Computed values

Q: What does r²SCAN give for HgLi3 (space group Fm-3m, no. 225)?
A: The electronic density of states near the Fermi level (within about 0.2 eV) is 0.385 states/eV per atom and the average band velocity magnitude at E_F is 8.502 10⁵ m/s.